{"formula": "SSe₂Sr₃", "sg": "P3̄m1, no. 164", "case": "-0.5% uniaxial deformation along [11̄00]", "xc": "HSE", "unit-cell parameter a [Å]": 4.362, "lattice parameter c [Å]": 10.75, "D_calc [g/cc]": 4.234, "mean nearest-neighbour distance [Å]": 3.078, "shortest S–X distance (X in the first shell) [Å]": 3.043, "maximum first-shell S–neighbour separation r_max [Å]": 3.051}
{"formula": "CuPd₃Zn₂", "sg": "P4/mmm, no. 123", "xc": "MACE-MPA-0 (machine-learned potential)", "lowest zone-center optical phonon frequency (negative if imaginary) [cm⁻¹]": 90.75}